crystal & symmetry & case & functional & remark & substitution energy [eV] \\
\hline
Ta4Nb3V & P4/mmm & Pb substituting for Nb (14-fold site), 1 in 12 & MACE-MPA-0 (machine-learned potential) & - & 0.81 \\
BaCl2H2O7 & C2/c, monoclinic & Se_{Cl} center, 1/4 substitution & DFT (r2SCAN) & - & -1.72 \\
2H-copper aluminum dioxide & - & Tl_{Al} center, 1/18 substitution & MS-B86bl & doubtful: it includes the strain energy of another functional's geometry & 8.22 \\
Sr3SiO5 & P4/ncc & Mg substituting for Sr (6-fold site), 1 in 12 & hybrid DFT (HSE06) & - & 1.27 \\
Ag4Pt & R-3m, rhombohedral & Au_{Ag} center (next to 12 Ag), 1/28 substitution & DFT (PBEsol) & - & -0.18 \\
La2Rh4AgAs3 & C222 & Pd substituting for Rh (site 2 of 3), 1 in 12 & DFT (PBEsol) & - & 0.33 \\
Ca4In3Mg & R-3m, rhombohedral & Si_{In} center (14-fold site), 1/12 substitution & hybrid DFT (HSE06) & - & 0.55 \\
Cs2MgSnTe4 & I-42m & Rb substituting for Cs, 1 in 8 & DFT (PBEsol) & - & 0.11 \\
pilsenite (Bi4Te3) & - & Mg_{Bi} center (3-fold site), 1/16 substitution & MACE-MPA-0 (machine-learned potential) & - & 0.27 \\
ordered Sn3SbTe0.5Se1.5 & P-1, triclinic & P_{Se} center (site 2 of 2), 1/9 substitution & hybrid DFT (HSE06) & doubtful: the cells may differ in a second way, such as a distortion that only some of them made, so their differences needn't come from the stated change & 0.78 \\
CaAuIn2 & Cmcm & Sr substituting for Ca, 1 in 8 & DFT (PBEsol) & - & 0.06 \\
indium antimony telluride & C2/m, monoclinic & Se_{Te} center, 1/10 substitution & SOGGA11 & doubtful: it includes the strain energy of another functional's geometry & 0.04 \\
Ca2Cu4Ge4Y & C2/m, monoclinic & Sr_{Ca} center, 1/6 substitution & PET-OMat-S (machine-learned potential) & - & 0.52 \\
ordered Sn0.25Ge0.5625Si0.1875 & P1, triclinic & Ga_{Ge} center (site 7 of 9), 1/18 substitution & DFT (PBEsol) & - & 0.03 \\
CuS4SbSn & Imma, orthorhombic & Pb_{Sn} center, 1/4 substitution & DFT (LDA) & - & 0.62 \\
Sc7Si2Te2 & Imm2, orthorhombic & In_{Si} center, 1/6 substitution & SevenNet-0 (machine-learned potential) & - & 1.06 \\
Br6Tl2Zr & C2/m, monoclinic & Zn_{Tl} center, 1/8 substitution & DFT (PBEsol) & - & 1.81 \\
Ga7P3As4 & R3 & Bi substituting for As (site 2 of 2), 1 in 8 & DFT (PBEsol) & - & 1.20 \\
ordered Cd0.2Hg0.4Zn0.4S & R3m, rhombohedral & In_{Cd} center, 1/4 substitution & MS-PBEl & doubtful: it includes the strain energy of another functional's geometry & 0.70 \\
BaS3Sc2 & P-3m1, trigonal & In_{Sc} center, 1/8 substitution & DFT (PBEsol) & - & 3.76 \\
InNZr2 MAX phase & - & Se_{N} center, 1/8 substitution & r²SCAN+D3(BJ) & - & 3.34 \\
N3Nb2Ti & P-6m2, hexagonal & C_{N} center (next to 6 Nb), 1/12 substitution & hybrid DFT (HSE06) & - & 2.09 \\
BiO6VZn2 & P-1, triclinic & Ti_{Bi} center, 1/4 substitution & vdW-DF-cx & doubtful: it includes the strain energy of another functional's geometry & -3.52 \\
BiBrCa4Te2 & I4/mmm, tetragonal & Sb_{Te} center, 1/10 substitution & DFT (r2SCAN) & - & 2.26 \\